DFT results

| crystal | space group | method | result |
|---|---|---|---|
| LaSrSe2F | P4/nmm | r²SCAN+rVV10 shifted to the HSE06 gap | n_∞ 2.33; electronic part of the relative permittivity (ε_el) 5.43; real part of the complex refractive index at 589 nm 2.46; Δn (long-wavelength limit) 0.074; Δn at 589 nm 0.123; direct absorption edge (α = 1 μm⁻¹) 0.80 eV |
| AlZrGe | Cmcm | r2SCAN meta-GGA | Zr 4d partial density of states at the Fermi level per eV per Zr atom 0.79; Al 3p partial density of states at the Fermi level per eV per Al atom 0.29; Ge 4s partial density of states at the Fermi level per eV per Ge atom 0.036; Ge 4p partial density of states at the Fermi level per eV per Ge atom 0.086 |
| Y3ZnIn3 | C2/m | r2SCAN meta-GGA | magnetic moment 0.10 μB per atom |
| Ba2Mg4In3Ga | P-4m2 | r2SCAN meta-GGA | E_f -0.35 eV per atom |